1. Cd$_{5}$OS$_{4}$ (I$\bar{4}$m2), (100) surface, 6.1 Å thick film: r2SCAN (remark: doubtful: the cells may differ in a second way, such as a distortion that only some of them made, so their differences needn't come from the stated change) CBM depth below vacuum 4.4 eV
2. Ce$_{2}$O$_{2}$S (P$\bar{3}$m1), (11$\bar{2}$0) surface, 7.8 Å thick film: HSE06 (remark: doubtful) CBM depth below vacuum 1.6 eV
3. ordered GaP$_{0.5}$As$_{0.5}$ (P2$_{1}$/m), (010) surface, 9.8 Å thick film: r2SCAN CBM depth below vacuum 4.2 eV
4. BeN$_{2}$OSr$_{3}$ (P4/mmm), (110) surface, 10.6 Å thick film: r2SCAN+rVV10 CBM depth below vacuum 1.7 eV
5. KLaS2 (R-3m), (11-20) surface, 8.5 Å film: LDA CBM depth below vacuum 2.2 eV
6. Tl2GeF6 (Fm-3m), (110) surface, 6.0 Å film: WC CBM depth below vacuum 2.8 eV
7. Na$_{2}$Se$_{3}$Zr (C2/m), (010) surface, 17.9 Å thick film: PBEsol CBM depth below vacuum 4.7 eV
8. copper sulfate (P2$_{1}$/m), nanosheet, 1 layer thick: HSE06+D3(BJ) (remark: not the ground state) CBM depth below vacuum 5.6 eV
9. sodium zinc arsenate (I$\bar{4}$), (100) surface, 10.2 Å thick film: r2SCAN CBM depth below vacuum 4.0 eV
10. Ba$_{2}$Se$_{3}$ (P$\bar{1}$), (010) surface, 19.6 Å thick film: PBEsol+D3(BJ) CBM depth below vacuum 2.1 eV
11. aluminum telluride (Cc), (010) surface, 12.7 Å thick film: PBEsol CBM depth below vacuum 4.1 eV
12. In$_{8}$S$_{2}$Se$_{5}$Te (Pm), nanosheet, 2 monolayers: r2SCAN+D3(BJ) (remark: doubtful) CBM depth below vacuum 4.3 eV
13. Hf2ZrS4Se2 (Cm), sheet, 2 layers: HSE06+D3 (remark: doubtful) CBM depth below vacuum 4.9 eV
14. 2H-copper aluminum oxide (P6$_{3}$/mmc), (10$\bar{1}$0) surface, 4.9 Å thick film: r2SCAN+D3(BJ) CBM depth below vacuum 3.0 eV
15. Cd$_{3}$MgS$_{3}$Se (Cm), (010) surface, 10.3 Å thick film: r2SCAN CBM depth below vacuum 4.0 eV
16. Mo$_{2}$Nb$_{2}$O$_{11}$ (R$\bar{3}$m), nanosheet, 2 monolayers: mTASK CBM depth below vacuum 5.8 eV
17. ordered ZrS$_{1.75}$Se$_{0.25}$ (Cm), nanosheet, 1 layer thick: HSE06+D3 CBM depth below vacuum 5.1 eV
18. ISbZn (Cmcm), nanosheet, 1 layer thick: TASK CBM depth below vacuum 3.5 eV
19. Mg2ZnO3 (Ama2), (010) surface, 11.9 Å film: PBEsol CBM depth below vacuum 3.5 eV
20. Sr2AlGeP (P21/m), (010) surface, 4.2 Å film: LDA CBM depth below vacuum 1.7 eV
21. cesium borohydride (F$\bar{4}$3m), (001) surface, 14.4 Å thick film: HSE06 CBM depth below vacuum 0.6 eV
22. hafnium oxide (Pbcn), (001) surface, 10.4 Å thick film: r2SCAN+D3(BJ) CBM depth below vacuum 2.7 eV; vs expt.: HfO2 (phase not stated): electron affinity = 2.7 eV
23. RbSbTe$_{2}$ (R3m), (11$\bar{2}$0) surface, 4.4 Å thick film: r2SCAN CBM depth below vacuum 2.4 eV
24. Cu$_{2}$MgSe$_{3}$SiTe (Cm), (010) surface, 16.3 Å thick film: HISS CBM depth below vacuum 3.6 eV
25. AlIn$_{4}$P$_{2}$Sb$_{3}$ (C2), (100) surface, 14.6 Å thick film: HSE06 CBM depth below vacuum 3.2 eV
26. Na$_{2}$Ni$_{2}$S$_{4}$Ti (C2/m), (010) surface, 7.0 Å thick film: HSE06 (remark: doubtful) CBM depth below vacuum 4.8 eV
27. pyrite-type GeN$_{2}$, (001) surface, 9.4 Å thick film: PBEsol CBM depth below vacuum 3.9 eV
28. CdMg$_{2}$O$_{4}$Zn (P3m1), (11$\bar{2}$0) surface, 5.0 Å thick film: HSEsol CBM depth below vacuum 3.3 eV
29. ordered Rb$_{0.2}$Na$_{0.8}$I (C2/m), (110) surface, 8.8 Å thick film: N12 CBM depth below vacuum 2.2 eV
30. Sc4GeO8 (C2/m), (100) surface, 15.1 Å film: vdW-DF3-opt2 CBM depth below vacuum 5.0 eV
31. CeCo2Ge2 (I4/mmm, #139), (100) face, film thickness 4.0 Å: PBEsol+SOC CBM depth below vacuum 4.1 eV
32. TlCO2H (Pnna, #52), (001) face, film thickness 8.7 Å: GAM CBM depth below vacuum 3.1 eV